Computed values

[r2SCAN-D4//ωB97X-D3(BJ)] dissociative ionization of gas-phase BClI by electron impact to give BI⁺ + Cl + 2e⁻ (remark: not checked against measurements): thermodynamic threshold energy at 0 K = 13.01 eV